First-principles data

| crystal | symmetry | system | method | remark | result | measured |
|---|---|---|---|---|---|---|
| ZnPo | F-43m | neutral Zn interstitial, 32-atom cell, Zn-rich | DFT-LDA | doubtful | energy of formation 1.52 eV | - |
| Nb2CrMn | Fm-3m | - | r²SCAN+rVV10 | doubtful: it includes the strain energy of another functional's geometry | ΔE_f 0.11 eV per atom | - |
| SrRh2Sn2 | I4/mmm | (100) surface, 4.4 Å film | PET-OMAD-S (machine-learned potential) | - | specific surface energy 1.03 J/m² | - |
| URuGa | P-62m | (10-10) surface, 5.8 Å film | r2SCAN meta-GGA | - | calculated bandgap 0.00 eV | bulk URuGa (ZrNiAl type, P-62m): band gap 0 eV (a metal, no gap) |
| Sr8RhAu2 | C2/m | (010) surface, 9.6 Å film | DFT (PBEsol) | - | specific surface energy 0.41 J/m² | - |
| SnGe7Si4 | Pm | neutral interstitial Sn (Sn(i)), 24-atom supercell, referenced to the pure elements | HSE06 hybrid DFT | doubtful: it includes the strain energy of another functional's geometry | energy of formation 4.21 eV | - |
| Sc2ZrZn | P4/mmm | - | HISS | doubtful | ⟨v_F⟩ 3.152 10⁵ m/s | - |
| RuIrCuAl | P4mm | - | MACE-MPA-0 (machine-learned potential) | without LO-TO splitting | highest optical phonon frequency at Γ 250 cm⁻¹ | - |
| SnGe13 | P1 | Ge-site Sb (SbGe) (site 12 of 13), 1 in every 26 substituted | r2SCAN meta-GGA | - | a 4.111 angstrom; cell length b 9.150 angstrom; c-axis length 10.02 angstrom; mean distance between the dopant and its 4 nearest neighbours 2.661 angstrom; change in cell volume per atom 2.759 % | - |
| Ag4Hf2S4TeSe | Cm | - | HSE06 hybrid DFT | - | average distance between Se and its 6 nearest neighbours 2.879 angstrom; average distance between Te and its 6 nearest neighbours 2.994 angstrom | - |
| HfTiAuCu | P4mm | Co substituting for Cu, 25% Co | TM | - | electronic DOS in a window of about ±0.4 eV centered on the Fermi energy 0.733 states/eV per atom | - |
| PtNi4 | I4/m | neutral Pt vacancy (VPt), supercell size: 30 atoms, chemical potential limit: Ni-rich | DFT (PBEsol) | - | energy of formation 1.93 eV | - |
| BaCu2HfSe4 | I222 | (100)-oriented surface, thickness t = 12.6 Å | r²SCAN+SOC | - | electron affinity (EA) 3.86 eV | - |
| TiMo4S8Se2 | - | neutral Se-on-Mo antisite defect (SeMo) (site 3 of 4) in a sheet, 30-atom supercell, referenced to the pure elements | HSE06 hybrid DFT | doubtful: it includes the strain energy of another functional's geometry | energy of formation 6.36 eV | - |
| Hf6CuZn5 | Immm | (001)-oriented surface, thickness t = 20.7 Å | mBEEF | - | work function 4.36 eV | - |
| Rb3PtH5 | P4/mbm | Pt-site Ga (GaPt), 1 in every 4 substituted | DFT (PBEsol) | doubtful: two programs disagree under PBEsol | substitutional energy 2.22 eV | - |
| Pd6AuAg | P4/mmm | neutral Pd-on-Ag antisite defect (PdAg), 32-atom supercell, referenced to the pure elements | DFT (PBEsol) | - | energy of formation 0.15 eV | - |
| Fr2ThI6 | P-3m1 | - | rev-vdW-DF2 | doubtful | direction-averaged hole mass m_h (harmonic mean) 1.233 m_0 | - |
| In4P3As | Pm | In-site Si (SiIn) (site 1 of 8), 1 in every 16 substituted | HISS | - | calculated energy separation between the highest filled and lowest empty states 0.000 eV | - |
| AuInTe2 | Pccm | - | r²SCAN+rVV10 | - | direction-averaged hole mass m_h (harmonic mean) 0.380 m_0 | - |
| InAlSe2 | P-1 | (100)-oriented surface, thickness t = 9.9 Å | HISS | - | calculated bandgap 1.84 eV | - |
| TaTi2Sn2Se10 | P3m1 | neutral Ti vacancy (VTi) (site 1 of 2), cell size N_atoms = 45 | optB88-vdW | - | electronic DOS in a window of about ±0.4 eV centered on the Fermi energy 0.289 states/eV per atom | - |
| InGaAl2O6 | R-3 | In-site Sn (SnIn), 1 in every 4 substituted | r²SCAN+rVV10 | - | substitutional energy 2.24 eV | - |
| Cs2GeAs2 | Ibam | Se substituting for As, 1 in 12 | r2SCAN meta-GGA | - | substitutional energy -0.45 eV | - |
| Ta2ZnBrCl5 | Cm | - | r²SCAN+D3(BJ) | - | cell volume per atom 21.0 A^3/atom | - |
| Ti3Pd5 | Ibam | neutral Ti vacancy (VTi) (next to 10 Pd and 2 Ti), supercell size: 32 atoms, chemical potential limit: Pd-rich | r²SCAN+D3(BJ)-ATM | - | energy of formation 0.89 eV | - |
| RuCuAl2 | Fm-3m | (110)-oriented surface, thickness t = 6.3 Å | BEEF-vdW | doubtful: it includes the strain energy of another functional's geometry | specific surface energy 1.48 J/m² | - |
| Y6Au5Sn | Cmmm | (010)-oriented surface, thickness t = 15.2 Å | r²SCAN+D3(BJ) | - | electronic DOS in a window of about ±0.2 eV centered on the Fermi energy 0.522 states/eV per atom | - |
| In3Se2S | P3m1 | neutral In-on-Se antisite defect (InSe) (site 4 of 4), cell size N_atoms = 48 | r²SCAN+D3(BJ) | doubtful: the moment doesn't fit the electron count, so bands are partly filled on this k-mesh | total spin magnetic moment of the cell 0.556 μ_B; largest local magnetic moment (spin contribution) 0.102 μ_B | - |
| Sb10Se3 | R-3m | neutral Sb vacancy (VSb) (site 2 of 5), supercell size: 52 atoms, chemical potential limit: Sb-rich | r²SCAN+D3(BJ)-ATM | doubtful: it includes the strain energy of another functional's geometry | energy of formation 1.52 eV | - |
| HfZrTiIn | Pmmm | - | DFT (PBEsol) | - | cell volume per atom 19.9 A^3/atom | - |
| TiTaGe | I4/mmm | neutral Ta vacancy (VTa), cell size N_atoms = 30 | DFT (PBEsol) | - | electronic DOS in a window of about ±0.4 eV centered on the Fermi energy 0.692 states/eV per atom | - |